Calculated properties

Crystal & Space group & Functional & Result \\
\hline
Ca2ScHfAs4 & P2/m & DFT-r2SCAN & shear modulus 40.5 GPa; Young's modulus 103 GPa; Poisson ratio 0.26; density 5.44 g/cm³; hydrostatic bulk modulus 72.7 GPa; universal anisotropy index 1.1 \\
Th2Fe17H3 & R-3m & DFT-r2SCAN & field gradient Vzz (Th) 6.84 ×10²¹ V/m²; field gradient's asymmetry (Th) 0.00; quadrupole coupling size (Th) 514 MHz; highest NQR line (Th) 154 MHz; field gradient Vzz (H) 0.18 ×10²¹ V/m²; field gradient's asymmetry (H) 0.78 \\
CaAl4Si2O10(OH)2 & Cc & DFT-r2SCAN & electron mass (at 7° from the normal to the ab plane) 0.46 m_e; electron mass (across that direction) 0.44 m_e \\
V3Mn4Co & P4/mmm & DFT-r2SCAN & plasma frequency 3.33 eV; rms Fermi velocity 3.26 ×10⁵ m/s; resistivity times mean free path 16.9 ×10⁻¹⁶ Ω m²; lowest plasma frequency 3.23 eV; highest plasma frequency 3.37 eV; resistivity times mean free path along best axis 15.9 ×10⁻¹⁶ Ω m² \\
K2Ba2NpO6 & C2/m & r2SCAN shifted to the HSE06 gap & onset of direct absorption at 1 per μm 5.18 eV; computed onset above band gap 1.02 eV; onset of direct absorption at 10 per μm 5.25 eV; direct absorption at 589 nm 0.00 per μm; efficiency of an ideal solar cell 0.5 μm thick by direct absorption 0.0 % \\
Ba2Zn3Ga5 & P-4m2 & DFT-r2SCAN & field gradient Vzz (Ba) 3.40 ×10²¹ V/m²; field gradient's asymmetry (Ba) 0.35; quadrupole coupling size (Ba) 19.4 MHz; highest NQR line (Ba) 9.89 MHz \\
ScAgZn2 & Fm-3m & DFT-r2SCAN & elastic constant (C11) 120 GPa; elastic constant (C12) 83.8 GPa; elastic constant (C44) 70.7 GPa \\
RbCuC2 & P4/mmm & r2SCAN shifted to the HSE06 gap & refractive index at long wavelengths 1.87; electronic permittivity 3.51; refractive index at 589 nm 2.00; birefringence at long wavelengths 0.625; birefringence at 589 nm 0.824; onset of direct absorption at 1 per μm 3.11 eV \\